Calculated properties

Ni$_{9}$Ga$_{2}$Al [P4/mmm] by DFT-r2SCAN → bulk resistivity times mean free path along the axis where the product is largest 14.2 ×10⁻¹⁶ Ω m², spin polarisation of the current 4 %
La$_{2}$YSb$_{3}$ [P$\bar{3}$m1] by r2SCAN+rVV10 → bulk resistivity times mean free path along the axis where the product is largest 133 ×10⁻¹⁶ Ω m²
Pt$_{5}$IrSe$_{12}$ [C2/m] by r2SCAN+rVV10 → bulk resistivity times mean free path along the axis where the product is largest 111 ×10⁻¹⁶ Ω m²
Ca8Al [I4/mmm] by DFT-r2SCAN → bulk resistivity times mean free path along the axis where the product is largest 27.9 ×10⁻¹⁶ Ω m²
alpha-VIr [Cmmm] by DFT-r2SCAN → bulk resistivity times mean free path along the axis where the product is largest 25.7 ×10⁻¹⁶ Ω m²
Ca5AgZn2 [I4/mcm] by DFT-r2SCAN → bulk resistivity times mean free path along the axis where the product is largest 22.2 ×10⁻¹⁶ Ω m²
Er5Au2Bi [I4/mcm] by DFT-r2SCAN → bulk resistivity times mean free path along the axis where the product is largest 31.9 ×10⁻¹⁶ Ω m²
Rh$_{2}$IrInB [P4/mmm] by DFT-r2SCAN → bulk resistivity times mean free path along the axis where the product is largest 14.0 ×10⁻¹⁶ Ω m²